| Compound | Space group | System | Theory | Electronic density of states near the Fermi level (within about 0.2 eV) [states/eV per atom] | Mean magnitude of the group velocity on the Fermi surface [10⁵ m/s] | Elastic modulus C$_{11}$ [GPa] | Elastic modulus C$_{12}$ [GPa] | Elastic modulus C$_{44}$ [GPa] |
|---|---|---|---|---|---|---|---|---|
| NiPt intermetallic | Pm$\bar{3}$m, #221 | at p = 1.5 GPa | PBEsol | 1.663 | 3.195 | 212.3 | 288.5 | 160.5 |